[PET-MAD-S 1.6 (machine-learned potential)] Ru3ZnSi2 [P4/mmm]: bulk modulus = 212 GPa